DFT results

r2SCAN meta-GGA run on Ba1 Ga1 Pd1 (space group Pbcm, orthorhombic) finished: interband part of Im ε(ω) at a photon energy of 0.5 eV = 41, interband part of Im ε(ω) at a photon energy of 0.75 eV = 30, interband part of Im ε(ω) at a photon energy of 1 eV = 26, interband part of Im ε(ω) at a photon energy of 1.25 eV = 26, interband part of Im ε(ω) at a photon energy of 1.5 eV = 26, interband part of Im ε(ω) at a photon energy of 2 eV = 19
r2SCAN meta-GGA run on Ag2 Au1 Mg1 (space group I-4m2, tetragonal) finished: interband part of Im ε(ω) at a photon energy of 3 eV = 4.4, interband part of Im ε(ω) at a photon energy of 5 eV = 3.9
r2SCAN meta-GGA run on B4 Hf1 Ni2 (space group Immm, orthorhombic) finished: interband part of Im ε(ω) at a photon energy of 3 eV = 11, interband part of Im ε(ω) at a photon energy of 5 eV = 10
r2SCAN meta-GGA run on La3Ir2 (space group R-3c) finished: interband part of Im ε(ω) at a photon energy of 0.5 eV = 44, interband part of Im ε(ω) at a photon energy of 0.75 eV = 30, interband part of Im ε(ω) at a photon energy of 1 eV = 29, interband part of Im ε(ω) at a photon energy of 1.25 eV = 22, interband part of Im ε(ω) at a photon energy of 1.5 eV = 19, interband part of Im ε(ω) at a photon energy of 2 eV = 13